At the SevenNet-l3i5 (machine-learned potential) level, Ca substituting for Hg in zinc-blende HgSe [F-43m] (1 in 16) shows a substitution energy E_sub of -2.87 eV.
According to AM05, Sb at the Te position (6-fold site) in La₂Te₃MoO₁₂ [Pnma, orthorhombic] (on 1 of 12 sublattice sites) (remark: doubtful: it includes the strain energy of another functional's geometry) has a substitution energy E_sub of 0.38 eV.
At the DFT-LDA level, Ba at the K position (12-fold site) in K₈Na₃Tl₁₃ [R-3m, rhombohedral] (on 1 of 8 sublattice sites) (remark: doubtful: it includes the strain energy of another functional's geometry) shows a substitution energy E_sub of -0.54 eV.
At the rVV10 level, Nb at the Mo position (site 2 of 2) in VMo₂TaS₈ [Pmm2, orthorhombic] (on 1 of 4 sublattice sites) shows a substitution energy E_sub of -0.49 eV.
According to GGA-PBEsol, Co at the Ge position in MnGaGe [P4/nmm, tetragonal] (on 1 of 8 sublattice sites) has a substitution energy E_sub of 0.18 eV.
At the HSE level, Zn at the Ga position (site 1 of 2) in Ga₂AlAs₃ [C222₁, orthorhombic] (on 1 of 8 sublattice sites) (remark: doubtful: it includes the strain energy of another functional's geometry) shows a substitution energy E_sub of 1.15 eV.
According to GGA-PBEsol, P substituting for C (next to 6 Nb) in Nb3WAl2C2 [P3m1] (1 in 8) has a substitution energy E_sub of 1.62 eV.
At the MACE-MPA-0 (machine-learned potential) level, Na at the Rh position in NbRh [P4/mmm, tetragonal] (on 1 of 16 sublattice sites) shows a substitution energy E_sub of 3.75 eV.
According to GGA-PBEsol, Sr at the Rb position in Cs₃RbHg₂Sn₂ [Pm, monoclinic] (on 1 of 4 sublattice sites) has a substitution energy E_sub of -0.06 eV.
At the PET-MAD-S 1.6 (machine-learned potential) level, Lu at the Sc position in Sc₂TiB₆ [P-31m, trigonal] (on 1 of 12 sublattice sites) shows a substitution energy E_sub of 0.62 eV.
At the PET-OMat-S (machine-learned potential) level, B substituting for P (site 2 of 2) in Ta5As2P3 [P-6m2] (1 in 9) shows a substitution energy E_sub of 2.01 eV.
According to r2SCAN+SOC, Br at the S position (next to 1 Ag and 3 Ni) in Ni₆AgS₈ [R-3, rhombohedral] (on 1 of 16 sublattice sites) (remark: doubtful: it includes the strain energy of another functional's geometry) has a substitution energy E_sub of 0.23 eV.